Relaxed structures from a DFT study of As on Ga's site at the P core of the Lomer edge dislocation in GaP (F-43m)

They can include metastable forms and reference structures, such as a clean host or a free molecule. Learned potentials proposed many of the starting structures, and made any amorphous part.

The defect in the dipole's cell (AsGa279P280, charge +2), relaxed in r2SCAN:
560
Lattice="19.1433 -19.3605 -1.9294 19.1434 19.3605 1.9258 0 0 15.4207" pbc="T T T"
Ga 19.172 -17.302 -0.001
P 17.368 -15.869 -0.002
P 21.186 -15.92 -0.002
Ga 19.657 -11.775 -0.003
Ga 23.496 -11.811 -0.002
Ga 15.91 -11.674 -0.002
Ga 12.146 -11.511 -0.002
P 25.494 -10.462 -0.002
P 21.595 -10.393 -0.003
P 10.205 -10.26 -0.002
P 14.078 -10.264 -0.003
P 17.82 -10.337 -0.002
Ga 8.29 -6.428 0
Ga 12.126 -6.424 -0.002
Ga 15.878 -6.308 -0.003
Ga 19.599 -6.231 -0.002
Ga 23.462 -6.222 -0.002
Ga 27.397 -6.141 0
Ga 31.331 -6.129 0
P 10.208 -5.178 0.003
P 6.467 -5.021 0.001
P 13.954 -5.019 -0.003
P 17.666 -4.839 -0.002
P 21.477 -4.837 0
P 25.373 -4.79 0.003
P 33.352 -4.771 -0.002
P 29.362 -4.663 0
Ga 8.976 -1.22 0.008
Ga 11.447 -1.221 0.007
Ga 5.319 -0.79 0.002
Ga 15.108 -0.782 -0.003
Ga 1.47 -0.714 0.001
Ga 18.946 -0.72 -0.012
Ga 22.936 -0.746 0.007
Ga 35.875 -0.67 -0.003
Ga 26.829 -0.6 0.001
Ga 31.928 -0.577 -0.003
P 18.789 -18.647 1.926
Ga 21.398 -14.554 1.926
Ga 17.586 -14.51 1.926
P 23.409 -13.207 1.925
P 19.544 -13.14 1.925
P 15.839 -12.996 1.926
Ga 10.208 -8.97 1.925
Ga 14.073 -8.973 1.925
Ga 17.826 -8.999 1.925
Ga 21.603 -9.006 1.925
Ga 25.491 -9.033 1.926
P 8.267 -7.718 1.925
P 12.144 -7.711 1.926
P 15.947 -7.622 1.924
P 19.693 -7.594 1.926
P 23.535 -7.62 1.927
P 27.424 -7.572 1.928
Ga 10.208 -3.908 1.932
Ga 6.566 -3.715 1.929
Ga 13.856 -3.711 1.923
Ga 17.478 -3.478 1.921
Ga 21.297 -3.467 1.926
Ga 25.255 -3.399 1.933
Ga 33.486 -3.373 1.925
Ga 29.372 -3.233 1.927
P 8.465 -2.444 1.942
P 11.955 -2.445 1.943
P 4.917 -2.126 1.929
P 15.508 -2.118 1.925
P 19.303 -2.054 1.923
P 23.171 -2.067 1.947
P 35.561 -2.032 1.925
P 27.172 -1.942 1.931
P 31.557 -1.929 1.925
Ga 7.864 1.829 1.931
Ga 12.545 1.83 1.929
Ga 3.887 2.013 1.929
Ga 16.521 2.019 1.929
Ga 20.382 2.086 1.935
Ga 24.189 2.106 1.932
Ga 34.531 2.118 1.924
Ga 27.707 2.568 1.927
Ga 31.006 2.574 1.926
P 10.209 2.984 1.928
P 5.996 3.325 1.927
P 14.417 3.328 1.927
P 18.361 3.454 1.92
P 22.201 3.484 1.933
P 25.761 3.764 1.927
P 32.948 3.771 1.925
P 29.353 4.118 1.925
Ga 8.27 7.413 1.928
Ga 12.141 7.419 1.931
Ga 16.042 7.585 1.948
Ga 19.9 7.601 1.936
Ga 23.635 7.67 1.917
Ga 27.41 7.847 1.924
P 10.207 8.88 1.929
P 14.051 8.92 1.936
P 17.96 8.976 1.931
P 21.74 9.026 1.926
P 25.47 9.081 1.919
Ga 19.965 13.139 1.928
Ga 23.685 13.053 1.927
Ga 16.112 13.153 1.928
P 18.093 14.534 1.927
P 21.902 14.521 1.927
Ga 15.879 -6.305 3.85
P 20.77 0.708 3.843
Ga 25.482 10.377 3.849
Ga 19.171 -17.302 3.853
P 17.367 -15.869 3.853
P 21.185 -15.92 3.853
Ga 19.658 -11.774 3.853
Ga 23.497 -11.811 3.853
Ga 15.912 -11.673 3.853
Ga 12.15 -11.509 3.854
P 25.495 -10.463 3.853
P 21.596 -10.393 3.853
P 10.209 -10.258 3.855
P 14.081 -10.262 3.854
P 17.821 -10.336 3.853
Ga 8.287 -6.432 3.856
Ga 12.127 -6.423 3.853
Ga 19.597 -6.227 3.853
Ga 23.458 -6.218 3.854
Ga 27.392 -6.138 3.856
Ga 31.328 -6.124 3.854
P 10.205 -5.182 3.859
P 6.465 -5.025 3.857
P 13.955 -5.02 3.852
P 17.666 -4.833 3.85
P 21.473 -4.833 3.855
P 25.367 -4.786 3.86
P 33.351 -4.77 3.853
P 29.358 -4.66 3.854
Ga 8.992 -1.196 3.865
Ga 11.423 -1.196 3.864
Ga 5.319 -0.79 3.858
Ga 15.091 -0.786 3.856
Ga 1.469 -0.714 3.856
Ga 18.941 -0.713 3.856
Ga 22.843 -0.678 3.855
Ga 35.874 -0.67 3.852
Ga 26.799 -0.585 3.854
Ga 31.927 -0.577 3.853
P 7.427 0.509 3.857
P 12.988 0.511 3.856
P 3.519 0.667 3.856
P 16.895 0.671 3.854
P 24.664 0.777 3.857
P 34.048 0.785 3.852
P 28.237 1.29 3.854
P 30.476 1.292 3.853
Ga 10.208 4.453 3.856
Ga 6.156 4.711 3.855
Ga 14.258 4.715 3.856
Ga 18.158 4.816 3.86
Ga 21.972 4.855 3.862
Ga 25.662 5.088 3.855
Ga 33.046 5.091 3.853
Ga 29.354 5.365 3.853
P 8.25 5.966 3.855
P 12.167 5.969 3.855
P 16.147 6.16 3.855
P 20.015 6.223 3.856
P 23.722 6.359 3.853
P 27.419 6.568 3.853
P 31.286 6.571 3.852
Ga 10.213 10.323 3.857
Ga 14.071 10.346 3.862
Ga 17.96 10.367 3.857
Ga 21.737 10.367 3.855
P 16.029 11.75 3.856
P 23.616 11.736 3.853
P 12.141 11.8 3.858
P 19.871 11.77 3.855
Ga 18.275 15.909 3.855
Ga 22.09 15.876 3.855
P 20.275 17.297 3.854
P 18.789 -18.647 5.781
Ga 21.398 -14.554 5.78
Ga 17.586 -14.51 5.781
P 23.409 -13.207 5.78
P 19.544 -13.14 5.781
P 15.839 -12.996 5.781
Ga 10.209 -8.969 5.783
Ga 14.076 -8.97 5.781
Ga 17.826 -8.997 5.78
Ga 21.602 -9.005 5.78
Ga 25.49 -9.032 5.78
P 8.267 -7.719 5.786
P 12.146 -7.709 5.782
P 15.95 -7.617 5.781
P 19.693 -7.593 5.781
P 23.534 -7.62 5.78
P 27.424 -7.574 5.78
Ga 10.206 -3.899 5.782
Ga 6.569 -3.716 5.784
Ga 13.848 -3.714 5.78
Ga 17.47 -3.482 5.781
Ga 21.29 -3.458 5.781
Ga 25.236 -3.381 5.78
Ga 33.485 -3.373 5.78
Ga 29.366 -3.229 5.781
P 8.457 -2.442 5.786
P 11.959 -2.444 5.784
P 4.916 -2.128 5.783
P 15.502 -2.124 5.782
P 19.289 -2.062 5.781
P 23.148 -2.039 5.781
P 35.56 -2.032 5.78
P 27.161 -1.935 5.781
P 31.555 -1.929 5.78
Ga 7.862 1.831 5.783
Ga 12.547 1.834 5.783
Ga 3.887 2.014 5.783
Ga 16.523 2.018 5.782
Ga 20.384 2.064 5.781
Ga 24.179 2.114 5.781
Ga 34.531 2.118 5.779
Ga 27.706 2.571 5.78
Ga 31.005 2.573 5.78
P 10.209 2.983 5.783
P 5.994 3.327 5.782
P 14.421 3.328 5.783
P 18.37 3.443 5.782
P 22.194 3.486 5.782
P 25.761 3.766 5.781
P 32.947 3.77 5.78
P 29.353 4.118 5.78
Ga 8.273 7.412 5.782
Ga 12.148 7.416 5.782
Ga 16.062 7.558 5.783
Ga 19.901 7.595 5.782
Ga 23.648 7.686 5.781
Ga 27.414 7.85 5.781
P 10.211 8.877 5.782
P 14.067 8.905 5.782
P 17.964 8.972 5.783
P 21.741 9.025 5.782
P 25.48 9.092 5.781
Ga 19.966 13.139 5.782
Ga 23.686 13.051 5.782
Ga 16.112 13.155 5.782
P 18.093 14.534 5.782
P 21.903 14.519 5.782
Ga 19.171 -17.302 7.708
P 17.367 -15.869 7.708
P 21.186 -15.921 7.708
Ga 19.657 -11.774 7.708
Ga 23.495 -11.811 7.708
Ga 15.911 -11.673 7.708
Ga 12.147 -11.51 7.709
P 25.494 -10.463 7.708
P 21.595 -10.393 7.708
P 10.205 -10.26 7.711
P 14.079 -10.263 7.709
P 17.82 -10.336 7.708
Ga 8.289 -6.427 7.71
Ga 12.128 -6.421 7.71
Ga 15.88 -6.305 7.711
Ga 19.597 -6.227 7.708
Ga 23.458 -6.218 7.707
Ga 27.393 -6.138 7.705
Ga 31.33 -6.128 7.706
P 10.207 -5.179 7.708
P 6.464 -5.024 7.712
P 13.957 -5.02 7.71
P 17.667 -4.833 7.712
P 21.474 -4.833 7.706
P 25.367 -4.786 7.701
P 33.351 -4.771 7.707
P 29.359 -4.662 7.706
Ga 8.993 -1.194 7.705
Ga 11.422 -1.195 7.703
Ga 5.321 -0.789 7.709
Ga 15.092 -0.786 7.708
Ga 1.469 -0.714 7.71
Ga 18.942 -0.713 7.707
Ga 22.843 -0.678 7.707
Ga 35.874 -0.67 7.707
Ga 26.799 -0.585 7.707
Ga 31.927 -0.577 7.707
P 7.428 0.511 7.709
P 12.989 0.511 7.709
P 3.52 0.667 7.71
P 16.896 0.671 7.71
P 20.77 0.708 7.719
P 24.664 0.777 7.706
P 34.048 0.785 7.707
P 28.237 1.29 7.707
P 30.477 1.292 7.708
Ga 10.208 4.453 7.709
Ga 6.155 4.711 7.71
Ga 14.258 4.715 7.709
Ga 18.158 4.816 7.705
Ga 21.972 4.855 7.702
Ga 25.662 5.088 7.707
Ga 33.046 5.091 7.707
Ga 29.354 5.364 7.708
P 8.25 5.966 7.71
P 12.168 5.969 7.71
P 16.147 6.16 7.71
P 20.015 6.223 7.708
P 23.722 6.358 7.71
P 27.419 6.568 7.708
P 31.286 6.57 7.707
Ga 10.213 10.322 7.709
Ga 14.071 10.345 7.704
Ga 17.96 10.367 7.708
Ga 21.736 10.367 7.709
Ga 25.482 10.377 7.714
P 16.029 11.75 7.708
P 23.616 11.736 7.71
P 12.141 11.799 7.707
P 19.87 11.77 7.709
Ga 18.274 15.909 7.709
Ga 22.09 15.877 7.71
P 20.275 17.296 7.709
P 18.79 -18.647 9.636
Ga 21.397 -14.555 9.636
Ga 17.584 -14.51 9.636
P 23.408 -13.207 9.636
P 19.542 -13.141 9.636
P 15.836 -12.996 9.636
Ga 10.207 -8.97 9.637
Ga 14.073 -8.972 9.636
Ga 17.826 -8.999 9.636
Ga 21.602 -9.005 9.635
Ga 25.49 -9.033 9.635
P 8.268 -7.716 9.638
P 12.144 -7.71 9.637
P 15.948 -7.622 9.636
P 19.693 -7.594 9.635
P 23.535 -7.62 9.634
P 27.424 -7.572 9.633
Ga 10.208 -3.904 9.633
Ga 6.567 -3.715 9.64
Ga 13.856 -3.71 9.638
Ga 17.479 -3.477 9.641
Ga 21.298 -3.467 9.635
Ga 25.256 -3.399 9.628
Ga 33.486 -3.374 9.635
Ga 29.373 -3.234 9.633
P 8.463 -2.442 9.628
P 11.957 -2.444 9.625
P 4.917 -2.126 9.637
P 15.509 -2.118 9.639
P 19.304 -2.054 9.64
P 23.172 -2.067 9.615
P 35.561 -2.032 9.635
P 27.173 -1.943 9.629
P 31.558 -1.93 9.635
Ga 7.864 1.83 9.635
Ga 12.546 1.83 9.636
Ga 3.888 2.013 9.637
Ga 16.522 2.019 9.635
Ga 20.382 2.085 9.628
Ga 24.189 2.106 9.63
Ga 34.531 2.117 9.634
Ga 27.707 2.568 9.634
Ga 31.006 2.574 9.634
P 10.209 2.984 9.637
P 5.995 3.326 9.637
P 14.418 3.328 9.639
P 18.361 3.455 9.645
P 22.201 3.484 9.631
P 25.761 3.764 9.634
P 32.948 3.771 9.634
P 29.353 4.118 9.635
Ga 8.27 7.413 9.636
Ga 12.142 7.419 9.634
Ga 16.042 7.584 9.618
Ga 19.9 7.602 9.628
Ga 23.635 7.67 9.646
Ga 27.41 7.847 9.637
P 10.207 8.879 9.636
P 14.051 8.919 9.629
P 17.96 8.976 9.635
P 21.74 9.026 9.638
P 25.469 9.08 9.644
Ga 19.965 13.139 9.637
Ga 23.685 13.051 9.639
Ga 16.111 13.153 9.636
P 18.092 14.534 9.637
P 21.901 14.52 9.637
P 20.86 0.64 11.538
Ga 21.929 4.832 11.548
Ga 18.099 4.893 11.517
P 16.099 6.203 11.547
Ga 19.17 -17.302 11.564
P 17.365 -15.869 11.563
P 21.185 -15.921 11.563
Ga 19.657 -11.775 11.563
Ga 23.495 -11.811 11.563
Ga 15.91 -11.674 11.564
Ga 12.146 -11.51 11.564
P 25.494 -10.462 11.563
P 21.595 -10.393 11.563
P 10.205 -10.26 11.565
P 14.078 -10.264 11.564
P 17.82 -10.337 11.563
Ga 8.29 -6.428 11.565
Ga 12.126 -6.423 11.563
Ga 15.878 -6.308 11.563
Ga 19.599 -6.23 11.563
Ga 23.462 -6.222 11.562
Ga 27.397 -6.142 11.561
Ga 31.331 -6.129 11.563
P 10.207 -5.178 11.562
P 6.467 -5.021 11.567
P 13.954 -5.019 11.564
P 17.666 -4.839 11.563
P 21.477 -4.837 11.562
P 25.373 -4.79 11.558
P 33.352 -4.772 11.563
P 29.362 -4.664 11.562
Ga 8.982 -1.214 11.559
Ga 11.442 -1.216 11.556
Ga 5.322 -0.79 11.564
Ga 15.108 -0.782 11.566
Ga 1.47 -0.714 11.565
Ga 18.947 -0.72 11.574
Ga 22.936 -0.746 11.554
Ga 35.875 -0.67 11.562
Ga 26.829 -0.6 11.56
Ga 31.928 -0.578 11.563
P 7.436 0.508 11.564
P 12.99 0.509 11.566
P 3.522 0.668 11.565
P 16.915 0.686 11.573
P 24.7 0.762 11.55
P 34.049 0.784 11.562
P 28.243 1.288 11.561
P 30.48 1.294 11.563
Ga 10.201 4.454 11.563
Ga 6.153 4.71 11.565
Ga 14.24 4.72 11.56
Ga 25.653 5.082 11.562
Ga 33.043 5.092 11.562
Ga 29.347 5.363 11.563
P 8.246 5.967 11.565
P 12.156 5.973 11.563
P 20 6.232 11.56
P 23.697 6.33 11.582
P 27.409 6.564 11.565
P 31.28 6.569 11.563
Ga 10.212 10.323 11.563
Ga 14.071 10.344 11.562
Ga 17.957 10.366 11.563
Ga 21.733 10.367 11.565
Ga 25.483 10.382 11.565
P 16.028 11.75 11.564
P 23.614 11.736 11.567
P 12.141 11.798 11.563
P 19.868 11.77 11.565
Ga 18.275 15.908 11.564
Ga 22.09 15.877 11.564
P 20.276 17.297 11.564
P 18.79 -18.647 13.492
Ga 21.397 -14.555 13.491
Ga 17.584 -14.51 13.491
P 23.408 -13.207 13.49
P 19.543 -13.141 13.491
P 15.836 -12.996 13.491
Ga 10.207 -8.97 13.492
Ga 14.072 -8.973 13.491
Ga 17.826 -8.999 13.491
Ga 21.603 -9.006 13.49
Ga 25.491 -9.033 13.491
P 8.269 -7.715 13.493
P 12.144 -7.71 13.491
P 15.947 -7.622 13.491
P 19.694 -7.595 13.491
P 23.536 -7.621 13.491
P 27.425 -7.572 13.491
Ga 10.208 -3.912 13.492
Ga 6.563 -3.714 13.495
Ga 13.859 -3.711 13.49
Ga 17.473 -3.489 13.491
Ga 21.302 -3.473 13.491
Ga 25.267 -3.409 13.491
Ga 33.488 -3.375 13.491
Ga 29.377 -3.237 13.491
P 8.469 -2.442 13.492
P 11.952 -2.445 13.492
P 4.917 -2.123 13.493
P 15.509 -2.12 13.492
P 19.298 -2.069 13.492
P 23.186 -2.082 13.491
P 35.562 -2.032 13.49
P 27.18 -1.947 13.491
P 31.559 -1.93 13.49
Ga 7.863 1.829 13.493
Ga 12.527 1.83 13.492
As 20.392 1.923 13.491
Ga 3.887 2.013 13.493
Ga 16.491 2.034 13.492
Ga 24.214 2.051 13.491
Ga 34.527 2.118 13.49
Ga 27.695 2.561 13.49
Ga 31 2.577 13.49
P 10.201 2.985 13.493
P 5.995 3.324 13.493
P 14.39 3.336 13.493
P 22.175 3.402 13.492
P 18.166 3.64 13.493
P 25.74 3.758 13.491
P 32.943 3.772 13.49
P 29.339 4.115 13.49
Ga 8.269 7.413 13.492
Ga 12.14 7.419 13.493
Ga 16.045 7.579 13.493
Ga 19.894 7.599 13.493
Ga 23.638 7.682 13.492
Ga 27.409 7.847 13.491
P 10.206 8.88 13.492
P 14.053 8.916 13.493
P 17.959 8.976 13.493
P 21.736 9.025 13.493
P 25.473 9.087 13.492
Ga 19.965 13.139 13.492
Ga 23.685 13.053 13.494
Ga 16.112 13.153 13.493
P 18.092 14.534 13.492
P 21.902 14.521 13.492
P 7.434 0.506 15.422
P 12.989 0.509 15.42
P 20.859 0.641 15.445
P 3.521 0.668 15.421
P 16.914 0.686 15.411
P 24.7 0.762 15.433
P 34.049 0.785 15.417
P 28.242 1.288 15.42
P 30.48 1.294 15.418
Ga 10.201 4.454 15.422
Ga 6.154 4.71 15.42
Ga 14.239 4.72 15.426
Ga 21.929 4.832 15.436
Ga 25.653 5.081 15.42
Ga 33.043 5.091 15.418
Ga 29.347 5.362 15.418
P 8.246 5.967 15.421
P 12.155 5.974 15.423
P 16.098 6.204 15.439
P 20 6.232 15.425
P 23.697 6.33 15.402
P 27.409 6.563 15.417
P 31.28 6.568 15.416
Ga 10.213 10.322 15.421
Ga 14.071 10.344 15.423
Ga 17.957 10.366 15.423
Ga 21.733 10.367 15.421
Ga 25.484 10.382 15.418
P 16.028 11.75 15.421
P 23.615 11.737 15.42
P 12.141 11.798 15.421
P 19.868 11.77 15.42
Ga 18.276 15.908 15.42
Ga 22.09 15.876 15.42
P 20.276 17.298 15.419
Ga 18.099 4.893 15.469
